1. calcium fluoride (110) deposited on iridium oxide (100): r²SCAN+rVV10 (remark: an idealized interface; this method failed its lab check) frozen-ion inverse interfacial capacitance 5.7 m²/F, interface contribution to EOT (frozen ions) 2.0 Å
2. lanthanum oxyfluoride (100) deposited on niobium(110): r²SCAN+rVV10 (remark: an idealized interface; this method failed its lab check) frozen-ion inverse interfacial capacitance -1.7 m²/F, interface contribution to EOT (frozen ions) -0.6 Å
3. calcium hydroxide (0001) deposited on titanium carbide (100): r²SCAN+rVV10 (remark: an idealized interface; this method failed its lab check) frozen-ion inverse interfacial capacitance 1.6 m²/F, interface contribution to EOT (frozen ions) 0.6 Å
4. tetragonal hafnium oxide (100) (distorted by relaxation) deposited on monolayer indium monoselenide: r²SCAN+rVV10 (remark: an idealized interface; this method failed its lab check) frozen-ion inverse interfacial capacitance 6.6 m²/F, interface contribution to EOT (frozen ions) 2.3 Å
5. lanthanum oxyfluoride (001) deposited on iron(100): r²SCAN+rVV10 (remark: an idealized interface; this method failed its lab check) frozen-ion inverse interfacial capacitance -0.8 m²/F, interface contribution to EOT (frozen ions) -0.3 Å
6. aluminum nitride (10-10) deposited on bcc tungsten(100): r²SCAN+rVV10 (remark: an idealized interface; this method failed its lab check) frozen-ion inverse interfacial capacitance -1.9 m²/F, interface contribution to EOT (frozen ions) -0.7 Å
7. ferroelectric orthorhombic hafnium oxide (100) deposited on nickel monosilicide (001): r²SCAN+rVV10 (remark: an idealized interface; this method failed its lab check) frozen-ion inverse interfacial capacitance 0.4 m²/F, interface contribution to EOT (frozen ions) 0.1 Å
8. monoclinic alumina(100) deposited on nickel monoaluminide (110): r²SCAN+rVV10 (remark: an idealized interface; this method failed its lab check) frozen-ion inverse interfacial capacitance 0.4 m²/F, interface contribution to EOT (frozen ions) 0.1 Å
9. amorphous Si3N4 on Si(111), slab 3 of 3: r²SCAN+rVV10 (remark: an idealized interface; not checked against measurements) frozen-ion inverse interfacial capacitance 1.8 m²/F, interface contribution to EOT (frozen ions) 0.6 Å
10. lanthanum oxychloride (001) deposited on tungsten carbide (10-10): r²SCAN+rVV10 (remark: an idealized interface; this method failed its lab check) frozen-ion inverse interfacial capacitance 5.7 m²/F, interface contribution to EOT (frozen ions) 2.0 Å
11. P42/nmc ZrO2(101) on graphene: r²SCAN+rVV10 (remark: an idealized interface; this method failed its lab check) frozen-ion inverse interfacial capacitance 11.9 m²/F, interface contribution to EOT (frozen ions) 4.1 Å
12. P21 HfZrO4(001) on Fm-3m Cu(100): r²SCAN+rVV10 (remark: carriers leaked into the film; an idealized interface; this method failed its lab check) frozen-ion inverse interfacial capacitance 0.2 m²/F, interface contribution to EOT (frozen ions) 0.1 Å
13. R-3c LaAlO3(01-12) on Im-3m Nb(100), which rearranged: r²SCAN+rVV10 (remark: an idealized interface; this method failed its lab check) frozen-ion inverse interfacial capacitance 0.6 m²/F, interface contribution to EOT (frozen ions) 0.2 Å
14. ScAl<sub>3</sub>N<sub>4</sub>(010) deposited on titanium aluminide (101): r²SCAN+rVV10 (remark: an idealized interface; this method failed its lab check) frozen-ion inverse interfacial capacitance -0.8 m²/F, interface contribution to EOT (frozen ions) -0.3 Å
15. calcium fluoride (111) deposited on cobalt disilicide (111): r²SCAN+rVV10 (remark: an idealized interface; this method failed its lab check) frozen-ion inverse interfacial capacitance 0.3 m²/F, interface contribution to EOT (frozen ions) 0.1 Å
16. barium fluoride (111) deposited on monolayer molybdenum diselenide: r²SCAN+rVV10 (remark: an idealized interface; this method failed its lab check) frozen-ion inverse interfacial capacitance 8.7 m²/F, interface contribution to EOT (frozen ions) 3.0 Å